First-principles data

We ran HSE06 on calcite-type GaBO3 (R-3c, rhombohedral) (temperature: 300) and found that its BTE-predicted c-direction phonon thermal conductivity κ_ph at 300 K in HSE06 is 15.85 W/(m K).
We ran HSE06 on LaAgZnTeO6 (P2_1, monoclinic) (temperature: 300) and found that its BTE-predicted c-direction phonon thermal conductivity κ_ph at 300 K in HSE06 is 1.58 W/(m K).